First-principles data

At the RPBE level, Sc at the Σ17 (530)[001] symmetric tilt grain boundary in bcc Mo (1.15 solute atoms per nm²) (remark: the same calculation in r2SCAN missed its lab check) shows a segregation energy at the most favorable segregation site, referenced to the lowest-energy bulk Mo site (negative means segregation is favorable) of -0.45 eV.